At the r2SCAN+D4+SOC level, tetragonal Au5Cu (space group P4/mmm) shows an average volume per atom of 16.2 Å3/atom.
According to r2SCAN+rVV10, hexagonal YTeH (space group P-6m2) has an average volume per atom of 19.4 Å3/atom.